First-principles data

Q: What does r2SCAN + spin-orbit coupling + Boltzmann transport with a constant relaxation time give for V₂CAs MAX phase (r2SCAN structure) (remark: the same calculation in r2SCAN missed its lab check on Hall coefficients for a constant mean free path)?
A: The ordinary low-field Hall coefficient R_H for B ∥ a at 295 K (negative for electrons) is -1.96 ×10⁻¹⁰ m³/C, the 295 K low-field ordinary Hall coefficient (B along c, electrons negative, holes positive) is -2.07 ×10⁻¹⁰ m³/C and the low-field ordinary Hall constant at 295 K, averaged over field directions (positive if hole-like) is -2.00 ×10⁻¹⁰ m³/C.

Q: What does rev-vdW-DF2 give for an adlayer of tmm on Al/Ru-terminated RuAl(110) (1.01 nm² cell, tmm: trimethylenemethane) (remark: a forced packing, past saturation)?
A: The work function at a coverage of 4.9 per nm² is 4.37 eV, the average QTAIM (Bader) charge per adsorbate at 4.9 nm⁻² is -0.68 e, the work function at a coverage of 5.9 per nm² is 4.24 eV and the average QTAIM (Bader) charge per adsorbate at 5.9 nm⁻² is -0.70 e.

Task: estimate the harmonic transition-state theory on RPBE//rev-vdW-DF2 result for the reaction Ru(EtCp)(dmpd)* → Ru(cyclo[C(CHCH3)CHCHCHCH])(dmpd)* + H* on Ru(0001) precovered with 10.1 H per nm² (1.59 nm² cell, dmpd: 2,4-dimethylpentadienyl) (remark: the search may have missed a lower arrangement of the layer; may be too fast, as any rise to the separated fragments isn't counted; the reactant is unbound in this method, so this means little).
Answer: log10 k_f(200 °C) in s⁻¹ 2.2, log10 k_f(300 °C) in s⁻¹ 4.0 and log10 k_f(400 °C) in s⁻¹ 5.3

Q: What does DD-PBE0 give for a V_O filled by two H in amorphous Ga-Zn-O, Ga:Zn = 1:2 (mean over sites, Fermi level at the conduction band minimum, against ½O2 and ½H2) (remark: a learned potential made the glass; not checked against measurements)?
A: The energy required to form the defect in charge state +2 is 4.78 eV and the energy required to form the defect in charge state 0 is 3.66 eV.

Q: What does DFT (r2SCAN) give for an O atom (bonded to 4 In; 2.57 Å from the defect) at an O vacancy holding two H (charge 0; as two H on metals; the missing O was bonded to 2 In, 1 Ga and 1 Zn; nearest metals Ga at 2.2 Å, Zn at 2.2 Å, In at 2.2 Å, In at 2.3 Å and In at 3.6 Å) in amorphous In-Ga-Zn oxide (In:Ga:Zn = 10:1:1) (remark: such values missed their lab check; a learned potential made the glass)?
A: The oxygen-17 quadrupolar coupling C_Q is -3.28 MHz and the η_Q is 0.35.

Q: What does DFT-PBEsol give for the band of the C-C stretch of CH bonded to two C and Hf (mixed with the bend of CH bonded to two C and Hf; the 2nd highest in wavenumber of 4 such; 2 modes per cell) at the reacting site after the step O-H* + Hf(MeCp)2Me(OMe) → O-Hf(MeCp)2(OMe)* + CH4 on α-Al₂O₃(0001) (hydroxylated, bridging OH: 15.3 nm⁻²) (1.4 nm² cell) (remark: such values missed their lab check in r2SCAN+rVV10; the product may have lower forms)?
A: The intensity-weighted mean harmonic frequency is 1383 cm⁻¹.

Q: What does r2SCAN with HSE06 band edges give for the point defect Cu_Hf in triclinic ordered Hf₀.₅Zr₀.₅O₂ in P1̄, No. 2 (an ordered alloy) (remark: less sure for a partly filled d or f shell; the carriers may be the host's own; a charge may not be stable; the host's gap may be too narrow; this method missed its lab check)?
A: The (+3/+1) thermodynamic transition level above the valence band edge is 0.36 eV and the (+3/+1) thermodynamic transition level below the conduction band edge is 5.02 eV.

Q: What does harmonic transition-state theory on optB88-vdW//rev-vdW-DF2 give for the elementary step *SiCl₂N(C(CH₃)(NCH(CH₃)₂))(CH(CH₃)₂) → *iPr-amd + *SiCl₂ on CoSi₂(110) (Co/Si-terminated) (iPr-amd: N,N'-diisopropylacetamidinate) (remark: the same calculation in rev-vdW-DF2 missed its lab check on barriers)?
A: The log10 k_f(200 °C) in s⁻¹ is 10.4, the log10 k_f(300 °C) in s⁻¹ is 10.9, the log10 k_f(400 °C) in s⁻¹ is 11.3 and the log10 of the site-normalized backward rate constant in s⁻¹ at unit coverages, 300 °C is 5.6.

Task: estimate the DFT (r2SCAN) result for the point defect Ptᵢ in α-quartz SiO₂ in P3₂21, No. 154 (net spin 1 μB at charge -1 and 0 μB at charge -2, in a metastable form at charge -1) (remark: one charge is never the lowest (negative U); such energies were too low in their lab check).
Answer: vertical emission energy for recombination of a conduction band electron with the defect in charge state -1 2.01 eV, vertical photoionization energy for electron emission from charge state -2 3.95 eV, vertical transition energy for radiative hole capture, initial charge state -2 2.65 eV and vertical optical ionization energy, hole to the valence band, initial charge state -1 4.60 eV

Task: estimate the one-shot HSE06 on r2SCAN+rVV10 orbitals and geometries result for an unsupported (0001) slab of corundum-type α-Ga₂O₃ (space group R3̄c) containing 6 cation layers (indexed on a 5.0 × 5.0 × 13.4 Å cell, with 2 H2O taken up on each face per 22 Å² cell) (remark: not checked against measurements; some molecules are loosely bound and turn easily; sensitive to the arrangement of H; the k-mesh can miss a band edge).
Answer: bulk-referenced electron affinity (average of the two surfaces) 3.60 eV

Task: estimate the DFT (r2SCAN) result for an In atom (neighbours O at 2.08, 2.13, 2.17, 2.18, 2.25 and 2.36 Å; nearest metal Ga at 2.98 Å; 6.02 Å from the defect) at an O vacancy holding one H (charge 0; as H on metal; the missing O was bonded to 2 In and 1 Ga; nearest metals Ga at 1.6 Å, In at 2.2 Å, In at 2.7 Å, Ga at 3.1 Å and Ga at 3.4 Å) in amorphous oxide of In and Ga in the atomic ratio 1:2 (remark: a learned potential made the glass; this form is never the stable one in HSE06).
Answer: spin-up minus spin-down s-electron count in the atomic PAW sphere 0.009 electrons, n_p↑ − n_p↓ within the atomic PAW sphere 0.005 electrons and net spin of d character in the atom's projector augmented-wave sphere 0.002 electrons

Q: What does HSE06 on r2SCAN+rVV10 geometries give for ZrO₂ in the polar orthorhombic Pca2_1 phase (clamped to the polar phase's (111) plane at 0% biaxial strain, in its own lowest orientation) (remark: not checked against measurements)?
A: The total energy relative to the ferroelectric orthorhombic (Pca2_1) film is 0.0 meV per formula unit.

Task: estimate the DFT (r2SCAN) result for an O atom (bonded to 1 In, 2 Ga and 1 Zn at 1.91 to 2.39 Å) in amorphous InGaZnO4 of low density (5.53 g/cm³) (defect-free, quenched sample 5) (remark: such values missed their lab check; a learned potential made the glass).
Answer: oxygen-17 quadrupolar coupling C_Q -2.13 MHz and η_Q 0.77

Task: estimate the r2SCAN+rVV10 result for the (112̄0) 180° domain wall in wurtzite GaN (the armchair inversion boundary, at -3% biaxial strain across the polar axis).
Answer: l_av(Ga), domain interior 1.915 Å, average gallium bond length at the domain wall 1.906 Å and d_mean(Ga) at the domain-wall-motion transition state 1.901 Å

Task: estimate the PBE0-D3(BJ) result for gaseous In(OEt).
Answer: distance from the central In to the ligand O atom 2.012 Å, intrinsic atomic orbital (IAO) charge of the central In atom 0.50 e and q_Bader(In), central atom 0.70 e

Task: estimate the DFT (r2SCAN) result for diffusion of the Ni self-interstitial in bulk CsCl-type NiAl (remark: not checked against measurements).
Answer: barrier to migration 0.22 eV